First-principles data

Crystal; Symmetry; Theory; Result
Mg₃Ni₃MnO₈; R3̄m, No. 166; HSE06 hybrid DFT; theoretical energy band gap 3.83 eV
ordered CaIrGe₀.₅Si₀.₅; P4mm, No. 99; r2SCAN meta-GGA; "nearest-neighbour Ir–Si distance 2.41 Å; nearest-neighbour Ir–Ge distance 2.52 Å; nearest-neighbour Ca–Ge distance 3.06 Å; nearest-neighbour Ca–Ir distance 3.06 Å"